Task: estimate the DFT-r2SCAN result for trigonal AlRaSiH (P3m1).
Answer: optical absorption threshold at 10 per micron 1.566 eV, reflectance at 589 nm 42.03 %, refractive index at 589 nm 4.323, extinction coefficient κ (λ = 589 nm) 1.222, refractive index at 193 nm 0.950 and extinction coefficient κ (λ = 193 nm) 1.678

Task: estimate the DFT-HSE06 result for wolframite-type TaScO$_4$.
Answer: optical absorption threshold at 10 per micron 6.097 eV, reflectance at 589 nm 12.02 %, refractive index at 589 nm 2.061, extinction coefficient κ (λ = 589 nm) 0.000, refractive index at 193 nm 3.092 and extinction coefficient κ (λ = 193 nm) 0.599